Simulation summary

Sc2TiIr5B2 in P4/mbm / r2SCAN / N(E$_{F}$): 0.24 per eV per atom
Pb$_{2}$SrBaI$_{8}$ in P2/m / r²SCAN+rVV10 / average QTAIM atomic volume of Ba: 29.5 Å³ / average QTAIM atomic volume of Sr: 20.6 Å³ / average QTAIM atomic volume of Pb: 27.2 Å³ / average QTAIM atomic volume of I: 55.3 Å³